Simulation summary

NbO(PO₄) (Cc, #9) by r²SCAN => mean Bader basin volume (Nb) 9.1 Å³, mean Bader basin volume (P) 2.7 Å³, mean Bader basin volume (O) 15.6 Å³
KYb(CO3)2 (C2/c) by r²SCAN => mean Bader basin volume (K) 18.8 Å³, mean Bader basin volume (Yb) 12.0 Å³, mean Bader basin volume (C) 3.1 Å³, mean Bader basin volume (O) 15.0 Å³
RbNH₂SO₃ (Pbca, #61) by r²SCAN => mean Bader basin volume (Rb) 25.8 Å³, mean Bader basin volume (N) 16.3 Å³, mean Bader basin volume (H) 3.0 Å³, mean Bader basin volume (S) 4.0 Å³, mean Bader basin volume (O) 17.4 Å³
BaAu₂F₁₂ (P1, #1) by r²SCAN+rVV10 => mean Bader basin volume (Ba) 23.0 Å³, mean Bader basin volume (Au) 11.3 Å³, mean Bader basin volume (F) 14.1 Å³
YCo₂Sb₂ (P4/nmm, #129) by r²SCAN => mean Bader basin volume (Y) 16.2 Å³, mean Bader basin volume (Co) 15.3 Å³, mean Bader basin volume (Sb) 23.5 Å³
YMgScSe₄ (Imma, #74) by r²SCAN+rVV10 => mean Bader basin volume (Y) 14.8 Å³, mean Bader basin volume (Mg) 7.1 Å³, mean Bader basin volume (Sc) 10.9 Å³, mean Bader basin volume (Se) 37.6 Å³
Ag₂SiP₂ (I4̄2d, #122) by r²SCAN => mean Bader basin volume (Ag) 19.4 Å³, mean Bader basin volume (Si) 8.3 Å³, mean Bader basin volume (P) 22.3 Å³
HfTi₂Ni₄As₄ (Pm, #6) by r²SCAN => mean Bader basin volume (Hf) 13.2 Å³, mean Bader basin volume (Ti) 10.3 Å³, mean Bader basin volume (Ni) 12.7 Å³, mean Bader basin volume (As) 20.1 Å³
BaInF5 (C2/c) by r²SCAN => mean Bader basin volume (Ba) 25.6 Å³, mean Bader basin volume (In) 11.4 Å³, mean Bader basin volume (F) 17.7 Å³
LaIrAl₂ (Cmcm, #63) by r²SCAN => mean Bader basin volume (La) 23.1 Å³, mean Bader basin volume (Ir) 36.3 Å³, mean Bader basin volume (Al) 12.2 Å³
Fr3BiO4 (P-1) by r²SCAN+rVV10 => mean Bader basin volume (Fr) 38.2 Å³, mean Bader basin volume (Bi) 15.5 Å³, mean Bader basin volume (O) 17.3 Å³
CaZnOS (Pnma, #62) by r²SCAN => mean Bader basin volume (Ca) 12.9 Å³, mean Bader basin volume (Zn) 12.2 Å³, mean Bader basin volume (O) 15.8 Å³, mean Bader basin volume (S) 29.5 Å³
Ca2NiSn8 (P4/mmm) by r²SCAN => mean Bader basin volume (Ca) 14.2 Å³, mean Bader basin volume (Ni) 15.5 Å³, mean Bader basin volume (Sn) 28.7 Å³
BaYTe₂F (P4/mmm, #123) by r²SCAN+rVV10 => mean Bader basin volume (Ba) 30.3 Å³, mean Bader basin volume (Y) 14.6 Å³, mean Bader basin volume (Te) 47.9 Å³, mean Bader basin volume (F) 16.6 Å³
C₁₂H₁₁NO₃S₂ (P2₁, #4) by r²SCAN+rVV10 => mean Bader basin volume (C) 9.7 Å³, mean Bader basin volume (H) 6.8 Å³, mean Bader basin volume (O) 15.0 Å³, mean Bader basin volume (N) 9.1 Å³, mean Bader basin volume (S) 29.4 Å³
Zr4NiSi (I422) by r²SCAN => mean Bader basin volume (Zr) 18.3 Å³, mean Bader basin volume (Ni) 18.5 Å³, mean Bader basin volume (Si) 21.8 Å³
RhCu₅Zn₆ (Cmmm, #65) by r²SCAN => mean Bader basin volume (Rh) 16.8 Å³, mean Bader basin volume (Cu) 12.5 Å³, mean Bader basin volume (Zn) 12.0 Å³
Fe₃Si (I4/mmm, #139) by r²SCAN => mean Bader basin volume (Fe) 10.9 Å³, mean Bader basin volume (Si) 13.5 Å³
C₃₆H₂₈N₂NiO₂ (P1̄, #2) by r²SCAN+rVV10 => mean Bader basin volume (N) 12.3 Å³, mean Bader basin volume (H) 6.8 Å³, mean Bader basin volume (Ni) 12.9 Å³, mean Bader basin volume (C) 10.6 Å³, mean Bader basin volume (O) 13.5 Å³
Ti₄V₄Mo₃ (C2/m, #12) by r²SCAN => mean Bader basin volume (Ti) 12.0 Å³, mean Bader basin volume (V) 14.4 Å³, mean Bader basin volume (Mo) 21.0 Å³
KIn₃Cl₆ (P2₁/c, #14) by r²SCAN+rVV10 => mean Bader basin volume (K) 21.1 Å³, mean Bader basin volume (In) 24.9 Å³, mean Bader basin volume (Cl) 31.9 Å³
Sr2Pt4Sn3As (P-4m2) by r²SCAN => mean Bader basin volume (Sr) 19.0 Å³, mean Bader basin volume (Pt) 26.3 Å³, mean Bader basin volume (Sn) 20.7 Å³, mean Bader basin volume (As) 20.7 Å³
Ba3Ir3In (Cmcm) by r²SCAN => mean Bader basin volume (Ba) 27.5 Å³, mean Bader basin volume (Ir) 29.1 Å³, mean Bader basin volume (In) 25.2 Å³
Co₁₄NiPd (Amm2, #38) by r²SCAN => mean Bader basin volume (Co) 10.7 Å³, mean Bader basin volume (Ni) 10.8 Å³, mean Bader basin volume (Pd) 14.3 Å³
Sb₈S₃ (R3̄m, #166) by r²SCAN+rVV10 => mean Bader basin volume (Sb) 28.5 Å³, mean Bader basin volume (S) 26.0 Å³
ScHf5N6 (C2/m) by r²SCAN => mean Bader basin volume (Sc) 8.8 Å³, mean Bader basin volume (Hf) 11.1 Å³, mean Bader basin volume (N) 12.4 Å³
Ho₅Ga₃ (P4/ncc, #130) by r²SCAN => mean Bader basin volume (Ho) 20.9 Å³, mean Bader basin volume (Ga) 31.7 Å³
V₂NiIr₉ (P4/mmm, #123) by r²SCAN => mean Bader basin volume (V) 8.3 Å³, mean Bader basin volume (Ni) 9.7 Å³, mean Bader basin volume (Ir) 15.3 Å³
La₂Au₃InGa₄ (P4̄m2, #115) by r²SCAN => mean Bader basin volume (La) 22.9 Å³, mean Bader basin volume (Au) 26.0 Å³, mean Bader basin volume (In) 21.8 Å³, mean Bader basin volume (Ga) 16.9 Å³
C6H20N4Si (P-1) by r²SCAN+rVV10 => mean Bader basin volume (N) 12.8 Å³, mean Bader basin volume (H) 6.8 Å³, mean Bader basin volume (Si) 3.8 Å³, mean Bader basin volume (C) 10.6 Å³
Na3NbF7 (Cm) by r²SCAN => mean Bader basin volume (Na) 8.4 Å³, mean Bader basin volume (Nb) 10.3 Å³, mean Bader basin volume (F) 15.5 Å³
BaAu₂Zn₄ (Pnma, #62) by r²SCAN => mean Bader basin volume (Ba) 26.8 Å³, mean Bader basin volume (Au) 26.3 Å³, mean Bader basin volume (Zn) 16.1 Å³